First-principles data

Calculations on NbSi₂C₃ in P3m1 (ε_biax = -2.4% in the (112̄0) plane) with r2SCAN meta-GGA yield a lattice strain Δd/d0 of the (112̄0) planes of 1.394 %.
Calculations on a 2D form of GeSb₂SeTe₃ (uniaxial strain of +1% parallel to the shortest primitive vector) with DFT-LDA yield an E_strained − E_unstrained of 0.610 meV/atom and a 2D uniaxial stress σ (positive in tension) of 0.944 N/m.